{"compound": "manganese on the Al sublattice at the Σ3 (111)[1-10] symmetric tilt grain boundary in RuAl with the CsCl structure", "system": "1.62 solutes per nm² of boundary", "method": "r²SCAN", "remark": "the solute's site lies off the boundary plane", "shortest Mn-Ru distance [Å]": 2.54, "shortest Mn-Al distance [Å]": 3.05, "Bader charge of the Mn solute [e]": 0.72, "expansion normal to the boundary, relative to the clean one [Å]": -0.01, "magnetic moment of the Mn solute [μB]": 3.25}